Computed values

At the r²SCAN level, an extra N atom in amorphous Al60Ti40 (mean over cells) (remark: not checked against measurements; a learned potential made the glass) shows a ΔZPE of the solution energy at the ground-state site, from gas-phase N2 of 0.01 eV, a zero-point correction to the activation energy of permeation from N2 gas of -0.01 eV and a zero-point correction to the activation energy of diffusion of -0.02 eV.

At the r²SCAN level, one sulfur atom introduced into the amorphous Ti35Si22N43 structure (averaged over structural models) (remark: not checked against measurements; a site's energy may be too low, if the glass itself settled; a most stable site has a host atom moved to another place, and a lower one may have been missed; the glass itself settled at a site, which makes this unsure; a learned potential made the glass) shows a zero-point correction to the solution energy at the most stable site (from triplet S2 gas) of 0.03 eV.

According to r²SCAN, one nitrogen atom introduced into the amorphous TiN structure (averaged over structural models) (remark: not checked against measurements; a most stable site has a host atom moved to another place, and a lower one may have been missed; a learned potential made the glass) has a ΔZPE of the solution energy at the ground-state site, from gas-phase N2 of 0.02 eV.